Computed values

monoclinic Al7BN8 in Cm, #8, Fe_i, chemically ordered alloy | DFT (r2SCAN) (remark: this charge state isn't settled) | d_min(Fe–B), q = -1: 1.67 Å